{"compound": "the gas-phase dissociative ionization e⁻ + Mo(CO)3(PF3) → Mo(CO)3⁺ + PF3 + 2 e⁻", "method": "ωB97M-V//ωB97X-D3(BJ)", "remark": "not checked against measurements; far from the other functionals", "thermochemical threshold at 0 K [eV]": 9.12}
{"compound": "gas-phase ion-pair formation e⁻ + SiF2(NEt2) → SiF(NEt2)⁺ + F⁻ + e⁻", "method": "B2GP-PLYP-D3(BJ)//ωB97X-D3(BJ)", "remark": "not checked against measurements", "thermochemical threshold at 0 K [eV]": 9.70}
{"compound": "gas-phase dissociative ionization e⁻ + MgCl(SMe) → MgCl + SMe⁺ + 2 e⁻", "method": "ωB97M-V//ωB97X-D3(BJ)", "remark": "not checked against measurements", "thermochemical threshold at 0 K [eV]": 12.42}
{"compound": "electron-induced loss of a singly charged bromine cation from gas-phase InBr₂I leaving neutral InBrI and 2 free electrons", "method": "ωB97M-V//ωB97X-D3(BJ)", "remark": "not checked against measurements", "thermochemical threshold at 0 K [eV]": 14.79}
{"compound": "e + Co(CO)(NO)(PH₃) → PH₃ + Co(CO)(NO)+ + 2e (dissociative ionization, gas phase)", "method": "ωB97M-V//ωB97X-D3(BJ)", "remark": "not checked against measurements; unsure, as CCSD(T) disagrees; spin-contaminated", "thermochemical threshold at 0 K [eV]": 8.26}
{"compound": "gas-phase ion-pair formation e⁻ + SiF3(acac) → SiF3⁻ + acac⁺ (rearranged) + e⁻", "system": "acac: acetylacetonato", "method": "r2SCAN-D4//ωB97X-D3(BJ)", "remark": "not checked against measurements", "thermochemical threshold at 0 K [eV]": 10.86}
{"compound": "gas-phase dissociative electron attachment e⁻ + 2-C5F8 → C2F5⁻ + CF3CC", "system": "parent molecule: octafluoro-2-pentyne", "method": "r2SCAN-D4//ωB97X-D3(BJ)", "remark": "not checked against measurements", "thermochemical threshold at 0 K [eV]": 3.35}
{"compound": "gas-phase ion-pair formation e⁻ + Fe(acac) → Fe⁺ + acac⁻ + e⁻", "system": "acac: acetylacetonato", "method": "PBE0-D3(BJ)//ωB97X-D3(BJ)", "remark": "not checked against measurements; a ground state's spin is unsure", "thermochemical threshold at 0 K [eV]": 8.50}
{"compound": "gas-phase dissociative ionization e⁻ + Zn(CH2tBu)Cl → Zn(CH2tBu) + Cl⁺ + 2 e⁻", "method": "r2SCAN-D4//ωB97X-D3(BJ)", "remark": "not checked against measurements", "thermochemical threshold at 0 K [eV]": 17.68}
{"compound": "gas-phase ion-pair formation e⁻ + EtCpH → C7H9⁺ (SMILES C[CH]C1=CC=CC1) + H⁻ + e⁻", "system": "parent molecule: 1-ethylcyclopentadiene", "method": "B2GP-PLYP-D3(BJ)//ωB97X-D3(BJ)", "remark": "not checked against measurements", "thermochemical threshold at 0 K [eV]": 9.22}
{"compound": "the gas-phase ion-pair formation e⁻ + GeCl3(NEt2) → GeCl2(NEt2)⁺ + Cl⁻ + e⁻", "method": "PBE0-D3(BJ)//ωB97X-D3(BJ)", "remark": "not checked against measurements", "thermochemical threshold at 0 K [eV]": 7.41}
{"compound": "gas-phase dissociative ionization e⁻ + GaMeCl → GaMe + Cl⁺ + 2 e⁻", "method": "r2SCAN-D4//ωB97X-D3(BJ)", "remark": "not checked against measurements", "thermochemical threshold at 0 K [eV]": 16.20}
{"compound": "H⁻ formation from gaseous AlH₃(C₂H₄) by electron-induced ion-pair dissociation, leaving AlH₂(C₂H₄)⁺", "method": "CCSD(T)//ωB97X-D3(BJ)", "remark": "not checked against measurements", "thermochemical threshold at 0 K [eV]": 8.96}
{"compound": "WCl₅⁻ + CF₃⁺ ion-pair channel of gas-phase W(CF₃)Cl₅ under electron impact", "method": "ωB97M-V//ωB97X-D3(BJ)", "remark": "not checked against measurements; far from the other functionals", "thermochemical threshold at 0 K [eV]": 6.15}
{"compound": "the gas-phase dissociative ionization e⁻ + RhBr3 → RhBr2⁺ + Br + 2 e⁻", "method": "CCSD(T)//ωB97X-D3(BJ)", "remark": "not checked against measurements; a ground state's spin is unsure", "thermochemical threshold at 0 K [eV]": 11.34}
{"compound": "the gas-phase dissociative electron attachment e⁻ + SnCpMe3 → SnCpMe2 + CH3⁻", "method": "ωB97M-V//ωB97X-D3(BJ)", "remark": "not checked against measurements", "thermochemical threshold at 0 K [eV]": 2.87}
{"compound": "e + Pt(C₂H₄)(CO)₂ → CO + Pt(C₂H₄)(CO)+ + 2e (dissociative ionization, gas phase)", "method": "B2GP-PLYP-D3(BJ)//ωB97X-D3(BJ)", "remark": "not checked against measurements", "thermochemical threshold at 0 K [eV]": 9.87}
{"compound": "gas-phase dissociative electron attachment e⁻ + WCp → W + Cp⁻", "method": "CCSD(T)//ωB97X-D3(BJ)", "remark": "not checked against measurements; some of this molecule's thresholds have a large triples correction; a ground state's spin is unsure; a structure keeps a stray imaginary mode", "thermochemical threshold at 0 K [eV]": 1.62}
{"compound": "gas-phase dissociative ionization e⁻ + AlMe2Cl → AlMe2 + Cl⁺ + 2 e⁻", "method": "ωB97M-V//ωB97X-D3(BJ)", "remark": "not checked against measurements", "thermochemical threshold at 0 K [eV]": 18.36}
{"compound": "the gas-phase dissociative electron attachment e⁻ + GaMe3(NCMe) → GaMe2(NCMe)⁻ (as loosely held pieces) + CH3", "system": "NCMe: acetonitrile", "method": "PBE0-D3(BJ)//ωB97X-D3(BJ)", "remark": "not checked against measurements", "thermochemical threshold at 0 K [eV]": 2.20}
{"compound": "electron-induced loss of a singly charged chlorine cation from gas-phase YCl₃(NH₃) leaving neutral YCl₂(NH₃) and 2 free electrons", "method": "PBE0-D3(BJ)//ωB97X-D3(BJ)", "remark": "not checked against measurements", "thermochemical threshold at 0 K [eV]": 18.57}
{"compound": "the gas-phase dissociative ionization e⁻ + GeHF3 → GeF3⁺ + H + 2 e⁻", "method": "ωB97M-V//ωB97X-D3(BJ)", "remark": "not checked against measurements", "thermochemical threshold at 0 K [eV]": 13.69}
{"compound": "the gas-phase dissociative ionization e⁻ + Ga(OAc)3 → Ga(OAc)2⁺ + OAc + 2 e⁻", "method": "r2SCAN-D4//ωB97X-D3(BJ)", "remark": "not checked against measurements", "thermochemical threshold at 0 K [eV]": 10.77}
{"compound": "BCl⁻ formation by electron attachment to gas-phase BOCl with loss of a neutral oxygen atom", "method": "B2GP-PLYP-D3(BJ)//ωB97X-D3(BJ)", "remark": "not checked against measurements", "thermochemical threshold at 0 K [eV]": 8.34}